First-principles data

Calculations on tetragonal Ag5LaF8 [I-4m2] with r²SCAN yield a formation enthalpy of -2.08 eV atom⁻¹.
Calculations on a neutral Ba(i) center in cubic Sn3SrBa4O12 [Im-3m] (40-atom cell, from the pure elements) with HSE (remark: doubtful: it includes the strain energy of another functional's geometry) yield a formation enthalpy of -1.51 eV.